Computed values

formula	space group	system	method	remark	result
cubic Ir	Fm-3m, No. 225	Cu-O complex (substitutional Cu and off-center substitutional O on two Ir sites), 108-site supercell, 3.34 Å apart, on lattice sites 3.85 Å apart, sharing 2 host neighbours, O beside 3 Ir	PBEsol on rescaled r²SCAN geometries	the same calculation in r2SCAN missed its lab check on indium's pairs in Cu and Ag; may include binding to the vacancy beside O	binding energy of the complex (positive if association is favoured) -0.013 eV
cubic Mo	Im-3m, No. 229	substitutional Al-S pair (both on Mo sites), 108-site supercell, 3.08 Å apart, on lattice sites 2.73 Å apart, sharing no host neighbours	PBEsol on rescaled r²SCAN geometries	the same calculation in r2SCAN missed its lab check on indium's pairs in Cu and Ag; may not be converged with the k-mesh	binding energy of the complex (positive if association is favoured) -0.143 eV
NiSi	Pnma	Ge-O pair (Ge on Si's site and O off-centre on a vacant Ni site), MnP type structure, 96-site supercell, 4.58 Å apart, on lattice sites 4.04 Å apart, sharing no host neighbours, O beside 3 Si	r2SCAN	not checked against measurements; may include binding to the vacancy beside O	binding energy of the complex (positive if association is favoured) 0.008 eV
hexagonal Ru	P6_3/mmc, No. 194	interstitial H paired with F sitting off-centre in the Ru vacancy, 96-site supercell, 2.23 Å apart, sharing no host neighbours, F beside 3 Ru, H beside 5 Ru	RPBE on rescaled r²SCAN geometries	not checked against measurements; may include binding to the vacancy beside F; the interaction reaches far, so further shells and periodic images may matter	binding energy of the complex (positive if association is favoured) 0.417 eV
cubic Cu	Fm-3m, No. 225	substitutional Ni-P pair (both on Cu sites), 108-site supercell	PBEsol on rescaled r²SCAN geometries	the same calculation in r2SCAN missed its lab check on indium's pairs in Cu and Ag	binding energy of the lowest-energy configuration found (positive = attractive) 0.147 eV
one Zr atom on free-standing monolayer 1T-ZrS2 with two S vacancies, one in each face and as close as they can be	-	-	RPBE on r²SCAN+rVV10 geometries	the same calculation in r2SCAN+rVV10 missed its lab check; the empty opening is metastable	−ΔE_ads at the most stable site, relative to the free atom 6.04 eV; energy at the penetration transition state, referenced to the free atom -3.54 eV; relative energy of the deepest site (zero: adatom on pristine sheet) -0.78 eV; energy relative to an adatom on the pristine sheet at the transition state for passing through 1.72 eV